Sn replacing In near the interface of an amorphous HfO2 layer on amorphous In3GaZn2O8, 2.4 Å into the amorphous In3GaZn2O8 from interface 2, at a site bonded to 6 O
functional: TASK
remark: one site in one model; shallow levels aren't counted
stable defect charge from VBM to CBM of amorphous In3GaZn2O8: 1 e

In replacing Al near the interface of an amorphous Al2O3 layer on amorphous In3GaZn2O8, 2.3 Å into the amorphous Al2O3 from interface 1, at a site bonded to 4 O
functional: TASK
remark: one site in one model; shallow levels aren't counted
stable defect charge from VBM to CBM of amorphous In3GaZn2O8: 0.00 e